DFT results

hcp ruthenium (10-11) surface with 7.6 oxygen atoms per square nanometer, deposited at random sites and annealed, mean of 2 samples, cut with its top layer 0.34 Å above the next, 105 Å² surface cell
functional: PBEsol + Boltzmann transport
remark: the same calculation in r2SCAN missed its lab check
diffuseness 1 - p of electron scattering (share of drift momentum lost, 0 if specular): 0.881
added resistivity times thickness per surface of a thick film (averaged over current directions): 7.98 μΩ cm nm
added resistivity times thickness per surface of a thick film (current along [1-210]): 8.07 μΩ cm nm
added resistivity times thickness per surface of a thick film (current along [10-1-2]): 7.89 μΩ cm nm